| formula | space group | method | remark | energy of mixing from ZrSiS and ZrSiSe in the P4/nmm structure [meV/atom] |
|---|---|---|---|---|
| Zr2Si2SeS | P4mm | DFT (PBEsol) | doubtful | 10.34 |